Simulation summary

* antiperovskite Ca3BiN (space group Pm-3m), (210) surface plane: DFT-r2SCAN surface energy 1.05 J m⁻²
* C2 Co1 Tm1 (space group Amm2), (111) surface plane: DFT-r2SCAN Ead (intact NH3, r2SCAN) -0.99 eV
* Gd1 P1 Zr1 (space group I4/mmm): DFT-r2SCAN maximum on-site magnetic moment 7.28 μB, volume magnetization μ0M 0.00 T, abs((N_↑ − N_↓)/(N_↑ + N_↓)) at EF 0.00 %, energy advantage of parallel spin alignment over the best alternative arrangement -15 meV per magnetic atom
* NbNiP (space group Pnma), (013) surface, no spin: DFT-r2SCAN E_vac − EF 4.27 eV
* As32 Be16 Ge15 Zr1 (space group P-4): DFT-r2SCAN elastic shear modulus 52 GPa, E-modulus 128 GPa
* Ag1 Cu1 Ga2 O4 (space group P-6m2): r2SCAN, without spin-orbit coupling, over all directions conduction-band effective mass 0.49 m0
* CuGaTeS (space group Cc): DD-r2SCANH with spin-orbit coupling energy by which the lowest direct gap exceeds the band gap with the DD-r2SCANH functional 0.00 eV
* Fe4 O16 Rh3 V1 Zn4 (space group C2/m): r2SCAN+U maximum on-site magnetic moment 4.00 μB, volume magnetization μ0M 0.08 T, energy advantage of parallel spin alignment over the best alternative arrangement -29 meV per magnetic atom
* Ca3Ti2O7 (space group Cmc21), neutral Ti vacancy: DFT-r2SCAN vacancy-induced change in total magnetic moment 0.00 μB
* Be1 Cd4 Mg8 S16 Zn3 (space group I-4m2): r2SCANh calculated band gap 3.63 eV
* B1 Pr1 Pt3 (space group P4mm), (111) surface plane: the study of adsorption in BEEF-vdW (on RPBE's structures) standard deviation of the oxygen adsorption energy over the BEEF-vdW ensemble 0.21 eV, BEEF-vdW uncertainty in the adsorption energy of OOH 0.48 eV, σ_BEEF-vdW(ΔE_ads(O) − ΔE_ads(OOH)) 0.38 eV
* Mn3Ga2O8 (space group C2/m): DFT-r2SCAN ΔEf -2.05 eV atom⁻¹